Computed values

* TlScSe₂ (P3̄m1, trigonal): r2SCAN+rVV10, under hydrostatic pressure bulk modulus under hydrostatic pressure 50 GPa